DFT results

Crystal, Symmetry, Case, Theory, Result
In5P3As2, R3m, -, GFN1-xTB (tight binding), lowest optical phonon frequency at Γ (imaginary shown as negative) 16.73 1/cm
MgMn2O4, Cmc21, -, PBE, maximum local spin moment 3.056 Bohr magnetons
ordered Ga₀.₅Al₀.₅N, P3m1, +0.75% (0001) biaxial strain, GLLB-SC, theoretical smallest direct gap 4.237 eV
CsAgCrF₆, Imma, -, PBE+U, lattice parameter a 7.677 Å; length of lattice vector b 7.757 Å; cell length c 10.73 Å
iron germanium sulfide, Fd3̄m, +1.6% (001) biaxial strain, PET-OMat-S (machine-learned potential), atomic volume 16.9 A^3/atom
ordered MoS₁.₇₅Se₀.₂₅, Pm, -, PBE+D3(BJ), heat of formation -0.96 eV/atom
YSc2InN4, P4mm, -, PBE, theoretical band gap 0.43 eV
ordered Sc₀.₄In₀.₂Al₀.₄N, Immm, uniaxial [100] strain of +1.5%, r2SCAN, atomic volume 10.7 A^3/atom
PbSc₂B₂O₇, R32, -, LDA, heat of formation -2.97 eV/atom
NiCoO₂, R3̄m, +1.5% (0001) biaxial strain, PBEsol, atomic volume 9.5 A^3/atom
AgCuSn₂, Pmm2, cell parameters taken from AgCuAl₂, LAK, DOS near E_F (about ±0.2 eV) 0.311 states/eV per atom; mean carrier speed at the Fermi energy 10.95 10⁵ m/s
MgY2Te4, P-6m2, -, LDA, heat of formation -0.96 eV/atom